First-principles data

Formula & Symmetry & Case & Theory & Remark & Energy of formation [eV] \\
\hline
ordered In$_{0.25}$Al$_{0.75}$P$_{0.5}$As$_{0.5}$ & P1 & neutral Al monovacancy (VAl) (site 1 of 3), 32-atom cell, from the pure elements & GGA-PBEsol & doubtful & 3.3 \\
Ru$_3$PdAl$_4$ & Pmmm & neutral Pd on the Al site (PdAl) (next to 6 Al, 2 Pd and 6 Ru), 32-atom cell, from the pure elements & r²SCAN+D3(BJ) & - & 2.6 \\